| crystal | symmetry | system | theory | result |
|---|---|---|---|---|
| MoTi2TaCN3 | P3m1 | on the lattice of TaMoW2CN3 | GGA-PBE | ⟨dNN⟩ 2.193 Å; average distance from the Ti site to its 6 nearest neighbors 2.198 Å |
| ScBN2 | P-6m2 | on the lattice of AlBN2 | rVV10 | ⟨dNN⟩ 1.667 Å; average distance from the Sc site to its 3 nearest neighbors 1.667 Å |
| CdP2O6 | C2/c | on the lattice of ZnP2O6 | GGA-PBE | ⟨dNN⟩ 1.591 Å; average distance from the Cd site to its 4 nearest neighbors 2.192 Å |
| Zn3Mg4O7 | R-3m | +2.25% uniaxial strain along [0001], other dimensions held | GGA-PBEsol | ⟨dNN⟩ 2.125 Å; min. O–1NN distance 2.114 Å; maximum first-shell O–neighbour separation r_max 2.157 Å |